Computed values

[WC] trigonal Pb3Si2Sn3 (P3m1), (0001) biaxial strain, ε = +0.5%: density of electronic states g(E) within roughly 0.2 eV on either side of the Fermi level = 0.222 states/eV per atom
[r2SCAN+rVV10] ZnWF6 (P312) (remark: doubtful: a missing or small moment may come from starting with too little spin, or none): density of electronic states g(E) within roughly 0.2 eV on either side of the Fermi level = 1.641 states/eV per atom
[LDA] orthorhombic Mo3Ru (Immm): density of electronic states g(E) within roughly 0.2 eV on either side of the Fermi level = 0.925 states/eV per atom, ⟨v_F⟩ = 4.271 10⁵ m/s
[LDA] cubic Mn2SiW (Fm-3m): density of electronic states g(E) within roughly 0.2 eV on either side of the Fermi level = 0.431 states/eV per atom, ⟨v_F⟩ = 2.273 10⁵ m/s, G_H = 143.3 GPa, Young's modulus (Voigt–Reuss–Hill average) = 373.2 GPa, elastic stiffness coefficient c11 = 514.8 GPa, elastic stiffness coefficient c12 = 214.5 GPa
[LDA] rhombohedral BaGePd2 (R-3m): density of electronic states g(E) within roughly 0.2 eV on either side of the Fermi level = 0.591 states/eV per atom
[rMS-RPBEl] VWCu2 (Cmmm), on the lattice of VWIr2: density of electronic states g(E) within roughly 0.2 eV on either side of the Fermi level = 1.047 states/eV per atom, ⟨v_F⟩ = 2.780 10⁵ m/s
[OFR2] orthorhombic GaY (Cmcm): density of electronic states g(E) within roughly 0.2 eV on either side of the Fermi level = 0.792 states/eV per atom, ⟨v_F⟩ = 2.969 10⁵ m/s
[r²SCAN] tetragonal HfIn3Zr2 (P4/mmm): density of electronic states g(E) within roughly 0.2 eV on either side of the Fermi level = 0.553 states/eV per atom, unscreened plasma energy averaged over polarisation directions = 5.014 eV, basal-plane Drude plasma energy ħω_p = 5.535 eV, Drude ħω_p (c-axis component) = 3.762 eV, direction-averaged resistivity scaling figure of merit (ρ_0λ) = 12.48 10⁻¹⁶ Ω m², resistivity–mean free path product in the basal plane = 10.44 10⁻¹⁶ Ω m²